DFT results

[PBE] SiGe in P3m1: formation energy per atom = 0.03 eV/atom
[LDA] TiVCo₂Si₂ in Pmn2₁, no. 31 (remark: doubtful: it includes the strain energy of another functional's geometry): formation energy per atom = -0.71 eV/atom
[r2SCAN] rock-salt BaO in Fm-3m: formation energy per atom = -2.73 eV/atom [experiment: formation enthalpy -558.1 kJ/mol (cubic, 293 K)]
[SevenNet-0 (machine-learned potential)] Bi3GaO6 in R3: formation energy per atom = -1.34 eV/atom
[PBE+D3(BJ)] Ga2TeSe in Cm, sheet, 1 layer: formation energy per atom = -0.26 eV/atom
[r2SCAN+D3(BJ)] Hf2Zr3S10 in C2/m: formation energy per atom = -1.89 eV/atom
[PET-MAD-S 1.6 (machine-learned potential)] Na₂PdH₄ in I4/mmm, no. 139: formation energy per atom = -0.29 eV/atom
[PET-OMat-S (machine-learned potential)] Bi₃AsSb₄Se₆Te₆ in Pm, no. 6 (remark: doubtful: it includes the strain energy of another functional's geometry): formation energy per atom = -0.20 eV/atom
[PBE] Al₆As₃SbP₂ in Cm, no. 8 (remark: doubtful: it includes the strain energy of another functional's geometry): formation energy per atom = -0.46 eV/atom
[LDA] SnSb2Te4 in R-3m: formation energy per atom = -0.17 eV/atom [experiment: formation enthalpy -143.6 kJ/mol (298 K, EMF measurements)]
[PBE] scrutinyite-type SnO₂: formation energy per atom = -1.62 eV/atom [experiment: SnO2 (cassiterite, P42/mnm): formation enthalpy -580.8 kJ/mol (298 K)]
[TPSS] ordered Hf₀.₅Zr₀.₅SO in Cmmm, no. 65 (remark: doubtful: it includes the strain energy of another functional's geometry): formation energy per atom = -2.40 eV/atom
[MACE-MPA-0 (machine-learned potential)] ordered Hf₀.₅Zr₀.₅O₂ in I-4m2, no. 119: formation energy per atom = -3.62 eV/atom
[PBEsol] HfSiC₂ in P3m1, no. 156: formation energy per atom = -0.09 eV/atom
[LDA] Ti₂PtNiGe₂ in R3m, no. 160 (remark: doubtful: it includes the strain energy of another functional's geometry): formation energy per atom = -0.81 eV/atom
[r2SCAN+rVV10] CaTiO3 in R-3: formation energy per atom = -3.47 eV/atom [experiment: CaTiO3 (monoclinic): formation enthalpy -1662 kJ/mol]
[LDA] Ni2Ga2S4Br3Cl, sheet (remark: doubtful: it includes the strain energy of another functional's geometry): formation energy per atom = -0.68 eV/atom
[PBE] ordered Sn₀.₂₅Si₀.₂₅Ge₀.₅ in R3m, no. 160: formation energy per atom = 0.09 eV/atom
[LDA] NaBiO₂ in C2/c, no. 15 (remark: doubtful: it includes the strain energy of another functional's geometry): formation energy per atom = -1.57 eV/atom
[PBEsol] ordered Hf₂.₅Zr₀.₅N₄ in R-3m, no. 166: formation energy per atom = -1.77 eV/atom
[PBEsol] CdI2-type PtSe₂ (remark: doubtful: it includes the strain energy of another functional's geometry): formation energy per atom = -0.40 eV/atom
[PBEsol] ordered Sc₀.₅In₀.₅N in C2/m, no. 12: formation energy per atom = -0.90 eV/atom
[MACE-MPA-0+D3(BJ) (machine-learned potential)] PbMnCl₂I₂ in P2/m, no. 10: formation energy per atom = -1.08 eV/atom
[PET-OMat-S (machine-learned potential)] MnFeCoPd₃Ni₆ in Pm, no. 6: formation energy per atom = -0.05 eV/atom
[PBE+D3(BJ)] ordered In₀.₅Ga₀.₅Se in P6₃mc, no. 186, freestanding sheet, 1 ML: formation energy per atom = -0.43 eV/atom
[PBE] ordered ScGeSbTe₁.₅Se₂.₅ in Pm, no. 6 (remark: doubtful: it includes the strain energy of another functional's geometry): formation energy per atom = -0.64 eV/atom
[PBE] ordered PdGe₀.₅Si₀.₅ in Pmn2₁, no. 31: formation energy per atom = -0.49 eV/atom
[SevenNet-l3i5 (machine-learned potential)] tetragonal CsAuI₃: formation energy per atom = -0.84 eV/atom
[SevenNet-l3i5 (machine-learned potential)] ZnSiTe₃ in R3m, no. 160, freestanding sheet, 1 ML (remark: doubtful: it includes the strain energy of another functional's geometry): formation energy per atom = 0.00 eV/atom
[vdW-DF2] Sn3SiGeC3 in P3m1, sheet, 1 layer (remark: doubtful: it includes the strain energy of another functional's geometry): formation energy per atom = 0.58 eV/atom
[PET-OMat-S (machine-learned potential)] HfCoNiSi₂ in P4/nmm, no. 129: formation energy per atom = -0.75 eV/atom
[PBEsol] ordered AlP₀.₅As₀.₅ in P3m1, no. 156 (remark: doubtful: it includes the strain energy of another functional's geometry): formation energy per atom = -0.49 eV/atom